DFT results

Compound; Symmetry; Case; Theory; Remark; Result
reaction 1/2 [RhCl(PF3)2]2(g) + 1/6 B2H6(g) → Rh(s) + 1/3 BCl3(g) + 2 PF3(g) + 1/2 H2(g); -; -; RPBE//rev-vdW-DF2; this method missed its lab check, putting depositions too far uphill; "electronic reaction energy 0.52 eV; reaction free energy with each gas at 1 bar (200 °C) -1.27 eV; reaction free energy with each gas at 1 bar (300 °C) -1.59 eV; reaction free energy with each gas at 1 bar (400 °C) -1.91 eV"
(0001) face of beta-Si3N4 bearing 6.0 NH2 and 6.0 NH species per square nanometre; -; "O atom (bonded to H and C; accepting an H bond from N, donating an H bond to O) of intact adsorbed hexafluoroacetylacetone (enol), coverage 0.67 per nm²"; PBEsol ΔSCF on r2SCAN+rVV10 geometries; "not checked against measurements; at best metastable, as a reacted form is lower"; core-level O 1s binding-energy shift (relative to O bonded to H and C in gaseous Hhfac) -4.39 eV
P at the fcc Ir Σ5 (210)[001] symmetric tilt GB; -; one solute atom per 0.83 nm²; r2SCAN; this method missed its lab check; segregation energy from a substitutional site in bulk Ir (negative if bound) (most stable site) -2.19 eV
rock salt magnesium monoxide; -; B_Mg-B_Mg complex, in its lowest form at each charge; HSE06; not checked against measurements; "lowest principal value of the elastic dipole (positive if it expands the crystal) (charge 0) -8.1 eV; middle principal value of the elastic dipole (positive if it expands the crystal) (charge 0) -3.0 eV; highest principal value of the elastic dipole (positive if it expands the crystal) (charge 0) 20.3 eV"
F-terminated α-cristobalite SiO2(101) (4.9 F nm⁻²); -; "etch step (*O)SiF3 + HF(g) → *OH + SiF4(g) (HF breaking the last Si-O back bond; once the site has reacted with 2 HF), 1.63 nm² cell"; transition-state theory on RPBE//r2SCAN+rVV10; r2SCAN+rVV10 missed its lab check on barriers; "log10 of the rate of crossing the barrier in s⁻¹ (from the gas at 1 Torr, per free site, 25 °C) -20.9; log10 of the rate of crossing the barrier in s⁻¹ (from the gas at 1 Torr, per free site, 250 °C) -11.0; log10 of the rate of crossing the barrier in s⁻¹ (from the gas at 1 Torr, per free site, 600 °C) -5.7"
gaseous AsO⁺; -; singlet, cation of: arsenic monoxide; ωB97X-D3(BJ); -; "zero-point energy 0.075 eV; harmonic wavenumber 1217 cm-1"
amorphous InGaZnO4 with 6.9 OH per nm²; -; "surface O atom (bonded to Zn and Ga, and to Al of the adsorbate; 0.6 Å below the adsorbate-free surface's top heavy atom) beside the adsorbed product of the step O-AlMe(OiPr)* + H2O → O-Al(OH)(OiPr)* + CH4 (earlier: AlMe2(OiPr) monomer binds at O-H and loses Me as CH4), coverage 0.86 per nm²"; PBEsol ΔSCF on r2SCAN+rVV10 geometries; "its lab check passed, but had no case like this; one small patch, and a learned potential made the glass; the surface is metastable, as it has a lower form; the product may have lower forms"; "core-level O 1s binding energy (from the vacuum level of the adsorbate-free surface, calibrated to one measured line) 535.23 eV; core-level O 1s binding-energy shift (relative to the substrate's own line) 0.59 eV"
amorphous GaZnO_x (Ga/Zn = 2/1); -; "O atom (neighbours Ga at 1.83 Å (which has 4 O), Ga at 1.83 Å (4 O), Zn at 2.07 Å (4 O); 2.55 Å from the defect) at an O vacancy (charge +1; the missing O was bonded to 2 Ga and 2 Zn; nearest metals Ga at 2.2 Å, Ga at 2.3 Å, Zn at 2.4 Å, Zn at 2.6 Å and Ga at 3.5 Å)"; LAK on r2SCAN geometries; "not checked against measurements; a learned potential made the glass; this form is never the stable one in HSE06"; "isotropic ¹⁷O hyperfine coupling -39.5 MHz; principal ¹⁷O hyperfine value (smallest in size) -31.5 MHz; principal ¹⁷O hyperfine value (middle in size) -31.7 MHz; principal ¹⁷O hyperfine value (largest in size) -55.3 MHz"
Nb; Im-3m; free-standing 1.83 nm thick (100) film, 11 atomic layers; PBEsol on rescaled r2SCAN geometries; not checked against measurements; "excess energy over the bulk crystal (0 K) 0.314 eV/atom; excess energy per nominal surface area (0 K) 2.57 J/m²"
clean (110) surface of molybdenum; -; Cl atom (bonded to 3 Mo of the surface) of the adsorbed product of the step WCl5 → WCl4* + Cl*, coverage 0.89 per nm²; RPBE ΔSCF on r2SCAN+rVV10 geometries; "not checked against measurements; the product may have lower forms"; core-level Cl 2p3/2 binding-energy shift (relative to Cl bonded to H in gaseous HCl, after adding the adsorbate-free surface's work function) -3.62 eV
the aqueous cleavage of the Ti-N bond of Ti(NH2)3-NHTi(NH2)3 (a cluster model of a nitrogen-rich nitride of Ti) by H3PO4; -; 3 further explicit waters, etchant at 1 mol/L, a path on which the metal first binds the new group; ωB97M-V/SMD//B3LYP-D4; "this method missed its lab check; includes the metal's uptake of water; the metal may hold too few waters; forms with a further bridge, which can be much lower, were left out"; "Gibbs energy of the reactant complex relative to the separated reactants (25 °C) -378.1 kJ/mol; Gibbs energy of the intermediate relative to the separated reactants (with the bond whole and a new group other than water on the metal, 25 °C) -445.8 kJ/mol; Gibbs energy of the product complex relative to the separated reactants (25 °C) -546.3 kJ/mol"
gaseous Si(iPr)F3; -; name: trifluoro(isopropyl)silane; ωB97M-V without VV10//ωB97X-D3(BJ); not checked against measurements; mean static electronic polarizability 8.90 Å³
an isolated pair of neutral Be and F atoms; -; lowest electronic state found, relative to the separate atoms; scalar-relativistic r2SCAN; not checked against measurements; "interaction energy (0.25 Å apart) 568.6 eV; interaction energy (0.3 Å apart) 381.9 eV; interaction energy (0.35 Å apart) 270.9 eV; interaction energy (0.4 Å apart) 201.9 eV; interaction energy (0.45 Å apart) 156.5 eV; interaction energy (0.5 Å apart) 121.6 eV"
Al2 Si2 Sr1; P-3m1; r2SCAN structure; PBEsol; -; "product ρλ of resistivity and mean free path (constant mean free path, along a) 50.9 ×10⁻¹⁶ Ω m²; product ρλ of resistivity and mean free path (constant mean free path, along c) 123 ×10⁻¹⁶ Ω m²; product ρλ of resistivity and mean free path (constant mean free path, from the conductivity's mean over directions) 63.2 ×10⁻¹⁶ Ω m²"
Bi substituting for S in free-standing monolayer 1T-HfS2; -; -; dielectric-dependent range-separated hybrid r2SCAN; such values missed their lab check; "transition level above valence band (+2/+1) 1.08 eV; transition level below conduction band (+2/+1) 1.97 eV; transition level relative to the vacuum level (+2/+1) -6.41 eV; transition level above valence band (+1/0) 1.81 eV; transition level below conduction band (+1/0) 1.25 eV; transition level relative to the vacuum level (+1/0) -5.69 eV"
dissociative electron capture by Bi(SH)2 in the gas phase giving Bi(SH) + SH⁻; -; -; ωB97M-V//ωB97X-D3(BJ); not checked against measurements; thermochemical threshold energy at 0 K -0.27 eV
rutile TiO2 with 1 Sn for Ti in 8 formula units; -; (101) film clamped to the lattice of MoO2, space group P1, the ideal rutile cell's axes; PBEsol; "not checked against measurements; for one orientation of the dopants; undoped rutile TiO2 comes out much too soft; includes local shifts around the defects"; "mean polar displacement of Ti along a 0.026 Å; mean polar displacement of Ti along b 0.031 Å; mean polar displacement of Ti along c 0.004 Å"
O-covered Ru(0001) (1.0 O atoms per nm² on the terrace); -; etch step *RuO2 + *O → RuO3(g) (the Ru is an adatom, and takes O from the terrace), 1.01 nm² cell; RPBE//r2SCAN+rVV10; "not checked against measurements; its electronic state is in doubt"; "reaction energy (to the separated products) 3.76 eV; reaction energy (to the adsorbed products, before desorption) 1.04 eV; reaction energy (to the adsorbed product in its lowest form found) 0.30 eV"
Mn + Sn system (two neutral atoms in free space); -; lowest electronic state found, spin-unrestricted; scalar-relativistic LDA; unlike r2SCAN's; "net number of unpaired spins (1 Å apart) 3; net number of unpaired spins (1.2 Å apart) 1; net number of unpaired spins (1.4 Å apart) 1; net number of unpaired spins (1.5 Å apart) 3; net number of unpaired spins (1.6 Å apart) 3"
As + Mo system (two neutral atoms in free space); -; lowest electronic state found, relative to the separate atoms; scalar-relativistic MP2; not checked against measurements; "interaction energy (0.45 Å apart) 2938.8 eV; interaction energy (0.5 Å apart) 2152.8 eV; interaction energy (0.6 Å apart) 1132.2 eV; interaction energy (0.7 Å apart) 643.3 eV; interaction energy (0.8 Å apart) 391.5 eV; interaction energy (0.9 Å apart) 248.1 eV"
gas-phase reaction Pt(CO)3(NMe3) → Pt(CO)2(NMe3) + CO; -; -; a collision-limit estimate on ωB97M(2)//PBE0-D3(BJ); not checked against measurements; "log10 of an upper bound on the high-pressure rate constant in s⁻¹ (200 °C) 11.4; log10 of an upper bound on the high-pressure rate constant in s⁻¹ (300 °C) 12.6"
Ni(111)-adsorbed SiHOCH(CH2N(CH3)2)(CH3); -; -; rev-vdW-DF2; -; "shortest bond from adsorbate N to surface Ni 2.23 Å; shortest bond from adsorbate Si to surface Ni 2.16 Å; shortest bond from adsorbate H to surface Ni 1.60 Å; longest C-C bond length within the adsorbate 1.54 Å; longest C-N bond length within the adsorbate 1.49 Å; C-O bond length within the adsorbate 1.46 Å"
free technetium atom; -; lowest spin-unrestricted state found; scalar-relativistic r2SCAN; r2SCAN's free Tc atom has a configuration that isn't the lowest in CCSD(T); "net number of unpaired spins 5; highest occupied orbital energy -3.62 eV"
gas-phase reaction B(OEt)3 + H2S → B(OEt)2(SH) + EtOH; -; -; ωB97M(2)//PBE0-D3(BJ); "not checked against measurements; the barrier from the reactants' complex may be much higher"; activation enthalpy at 298 K (one step, from separated reactants) 118.7 kJ/mol
pristine TiN(100); -; "reaction [C5H7O2]* + RuO4 → [C5H7O2]O2RuO2* at a full inhibitor layer of acetylacetone (enol) (bound by Hacac → C5H7O2* + ½ H2; 3.4 per nm²), 1.78 nm² cell"; rev-vdW-DF2//r2SCAN+rVV10; "not checked against measurements; its electronic state is in doubt; the adsorbed precursor is ionized, so this holds only at about one per cell"; activation barrier (from the adsorbed state) 1.23 eV
gas-phase reaction MoOF4 + SiH3OH → MoO(OSiH3)F3 + HF; -; "second reactant: a molecular model of a lone silanol, in its smallest model; surface modeled: silica"; transition-state theory with Eckart tunneling on CCSD(T)//ωB97X-D3(BJ); "not checked against measurements; its basis overbinds saddles with such heavy atoms, so the barrier is probably too low"; "log10 of the rate constant in cm³ molecule⁻¹ s⁻¹ (100 °C, high-pressure limit) -15.2; log10 of the rate constant in cm³ molecule⁻¹ s⁻¹ (200 °C, high-pressure limit) -15.0; log10 of the rate constant in cm³ molecule⁻¹ s⁻¹ (300 °C, high-pressure limit) -14.8; log10 of the rate constant in cm³ molecule⁻¹ s⁻¹ (400 °C, high-pressure limit) -14.7"
shorted FeCAP made of (001)-oriented Pca21 Hf0.5Zr0.5O2 and W(110) electrodes; -; 8 cation planes thick, ordered alloy, bcc W strained to fit the film, abrupt single-domain model, polarization counted from cubic fluorite, with 1/2 O removed and 1/2 F added for each outermost cation at its top interface, at the bottom electrode; PBEsol on r2SCAN+rVV10 geometries; "the same calculation in r2SCAN+rVV10 missed its lab check; includes any change in the interface's bonding"; change in the electron barrier on polarization switching (pointing away from the electrode minus toward it) -0.21 eV
gaseous ReO3Me; -; name: methyltrioxorhenium; CCSD(T)//ωB97X-D3(BJ); not checked against measurements; "adiabatic ionization energy (the cation is rearranged) 10.32 eV; vertical electron affinity 0.79 eV; adiabatic electron affinity 1.29 eV; anion vertical detachment energy 1.57 eV"
In1 Li2 Pd1; F-43m; -; RPBE + Boltzmann transport; the same calculation in r2SCAN missed its lab check; "electron mean free path at 295 K, as ρλ over the phonon-limited resistivity 9.91 nm; current-weighted electron mean free path at 295 K 10.5 nm"
platinum dialuminide (PtAl2); Fm-3m; bound Cl–vacancy pair, with the vacancy on the Pt site,, Cl next to 8 Al, including the vacancy's formation, Cl taken from HCl with release of H2, removed Pt referred to the pure element; r2SCAN; not checked against measurements; "solution energy (without zero-point energy) 3.05 eV; solution energy (with zero-point energy) 3.02 eV"
ruthenium monoaluminide (RuAl); Pm-3m; in biaxial tension in (100), equal strains in the plane, free along its normal; r2SCAN; "not checked against measurements; run without spin, though a magnetic state lies lower at the highest stress; approximate; only a few wavevectors were tested"; "true stress at the first instability (by a soft phonon) 29.1 GPa; engineering biaxial strain at the first instability 11.3 %"
wurtzite beryllium monoxide; P6_3mc; Mo_Be, with the pure elements as reservoirs; r2SCAN with HSE06 band edges; not checked against measurements; "formation energy with Fermi level in mid gap 9.12 eV; most stable charge with Fermi level in mid gap 1 e"